First-principles data

crystal, symmetry, case, functional, remark, energy of substitution [eV]
4H-Ag, P6₃/mmc, "substitutional platinum atom (Pt_{Ag}) (site 2 of 2), substituted fraction x = 1/36", LDA, doubtful: it includes the strain energy of another functional's geometry, 0.15